CaCePt2As2 in P-3m1 | r2SCAN meta-GGA | interband ε_2 at 3 eV 8.5 | interband ε_2 at 5 eV 7.6